W5Mo4Fe (No. 123) (on the lattice of Nb5Mo4Fe) was studied in DFT (r2SCAN), where its net spin moment equals 0.24 μB/atom.
Rh6NiCu (No. 12) was studied in DFT (LDA), where its net spin moment equals 0.11 μB/atom.
Co4NiVS8 (No. 160) was studied in hybrid DFT (HSE06) (remark: doubtful), where its net spin moment equals 0.21 μB/atom.
Within LDA (VWN), B2 TiAu (at 7.5 GPa) (remark: doubtful) is found to have a net spin moment of 0.00 μB/atom.